First-principles data

We ran PBEsol on Ge: the Ge(001) surface with 1 Cl, 1 Ge, 1 S and 2 H added, structure 9dbd83 and found that its energy from the start is -0.18 eV.
We ran PBEsol on MgO: MgO with 1 B and 2 H added, and 1 Mg removed, in charge state +1, structure f500dc and found that its energy from the start is -3.44 eV.
When Si: the Si(001) surface with 1 Cl, 1 Ge and 3 Si added, structure 9e5367 is calculated with PBEsol, the energy from the start is -1.84 eV.
When SiC: 4H-SiC with 4 C added and 1 Si removed, in charge state −2, structure a9c5e3 is calculated with PBEsol, the energy from the start is -8.40 eV.
When BN: monolayer hexagonal BN with 2 N removed, structure e84acd is calculated with PBEsol, the energy from the start is -1.75 eV.
When SiO2: α-quartz with 1 C, 1 Na and 1 O added, in charge state +1, structure 7fecce is calculated with r²SCAN, the energy from the start is -0.11 eV.
We ran PBEsol on AlN: AlN with 1 C and 3 O added, and 1 Al and 2 N removed, in charge state −1, structure bc9794 and found that its energy from the start is -6.85 eV.
When HfO2: the (−111) surface of monoclinic HfO2 with 1 C, 1 O and 2 H added, structure 414c21 is calculated with PBEsol, the energy from the start is -1.41 eV.
We ran PBEsol on configuration 492450 of 1 B and 2 C on Ru(0001) and found that its energy from the start is 0.43 eV.
When GaN: the GaN(10−10) surface with 4 Mg added and 3 Ga removed, structure 52d069 is calculated with r²SCAN, the energy from the start is -0.24 eV.
We ran PBEsol on Al2O3: α-Al2O3 with 4 N added and 2 O removed, in charge state −2, structure a8b422 and found that its energy from the start is -0.57 eV.
When configuration 795037 of 2 C and 3 O on Cu(111) is calculated with r²SCAN, the energy from the start is -0.97 eV.
When ZrO2: monoclinic ZrO2 with 1 C and 1 Y added, and 1 Zr removed, in charge state −1, structure b6181c is calculated with PBEsol, the energy from the start is -0.35 eV.
When MoS2: monolayer MoS2 with 1 Ni and 3 O added, structure 9f0165 is calculated with PBEsol, the energy from the start is -4.25 eV.
When WSe2: monolayer WSe2 with 3 Si added and 2 Se removed, structure 285c5d is calculated with PBEsol, the energy from the start is -1.51 eV.